HSE06 ΔSCF on r2SCAN+rVV10 geometries gives an F atom (bonded to 2 Hf of the surface) of the adsorbed product of the step WF6 → WF5* + F* on clean monoclinic HfO2(-111) surface (coverage 0.76 per nm²) (remark: not checked against measurements; the product may have lower forms) a ΔBE(F 1s) vs. F bonded to W in WF6(g) of -4.16 eV.